rhombohedral CuRh2Ba in No. 166
functional: r2SCAN
DOS near E_F (about ±0.2 eV): 0.942 states/eV per atom
mean carrier speed at the Fermi energy: 1.966 10⁵ m/s
intraband plasma frequency ω_p (isotropic average): 2.762 eV
ab-plane unscreened plasma frequency: 3.353 eV
orientationally averaged ρλ figure of merit: 18.41 10⁻¹⁶ Ω m²
basal-plane ρλ: 12.44 10⁻¹⁶ Ω m²

hexagonal ordered Mg0.75Hg0.25O in No. 187
functional: BEEF-vdW
C44: 44.93 GPa
ν_H: 0.402

CdZn2S3 in Cc, at 4 GPa
functional: PBEsol
static k value: 8.8

rhombohedral ordered Mg0.2Zn0.8Se0.4Te0.6 in No. 160, at the lattice parameters of MgCd4Se2Te3
functional: PET-OMat-S (machine-learned potential)
remark: without LO-TO splitting
ω_max(Γ): 231 cm^-1

tetragonal ordered Mo0.5W0.5Fe3Si2 in No. 139
functional: PET-OMat-S (machine-learned potential)
bulk elastic modulus: 244 GPa

rhombohedral AgNO3 in No. 167, [0001]–[11-20] shear strain: +3%
functional: r2SCANh
theoretical direct gap E_g,dir: 3.053 eV

cubic InMg2Sr in No. 216
functional: HSE06
atomic volume: 27.3 Å³ per atom

trigonal Ti6CO2 in No. 162
functional: PBEsol
DOS near E_F (about ±0.2 eV): 0.825 states/eV per atom
G_H: 85.02 GPa
isotropic Young's modulus in the Voigt–Reuss–Hill (VRH) scheme: 223.4 GPa
C11: 333.1 GPa
C12: 140.8 GPa
C13: 126.4 GPa

2H-GaP, ε_biax = -2.25% in the (11-20) plane, all other strains zero
functional: GFN1-xTB (tight binding)
strain energy E_s: 12.57 meV per atom
average in-plane stress (σ_xx + σ_yy)/2 (tensile > 0): -4.126 GPa

VFe4AlSi2 in R-3m, -1.5% biaxial strain in the (10-10) plane
functional: SevenNet-l3i5 (machine-learned potential)
strain energy E_s: 5.533 meV per atom
average in-plane stress (σ_xx + σ_yy)/2 (tensile > 0): -5.372 GPa

tetragonal Au6PdAg in No. 139
functional: PET-MAD-S 1.6 (machine-learned potential)
formation enthalpy: -0.05 eV/atom

Y2NiZn in Amm2
functional: r2SCAN
formation enthalpy: -0.36 eV/atom